DFT results

Compound, Symmetry, Method, Result
KTl2YCl6, P21/c, r²SCAN+rVV10, conduction-band effective mass at 13° from the c axis 1.1 m_0; electron effective mass along b 1.4 m_0; electron mass in a direction 13° away from the perpendicular to the b–c plane 1.8 m_0
C14H20O2S, P1, r²SCAN+rVV10, electron effective mass in a direction tilted 2 degrees from the a axis 3.0 m_0
RbKLi2Se2, P4mm, r²SCAN+rVV10, ab-plane effective electron mass 0.33 m_0; effective mass of electrons along the crystallographic c axis 0.27 m_0
AgInCr2O8·2H2O, P-1, r2SCAN meta-GGA, electron effective mass m_e* at 9° to [1−10] 2.3 m_0; m_e* along [111] 4.1 m_0; electron effective mass m_e* at 16° to [11−1] 5.9 m_0